LaPtAuPb₂ intermetallic [P4/nmm]
functional: PET-MAD-S 1.6 (machine-learned potential)
formation energy: -0.54 eV per atom

Hf2Ga3Si [Fddd]
functional: LDA
remark: doubtful: it includes the strain energy of another functional's geometry
formation energy: -0.32 eV per atom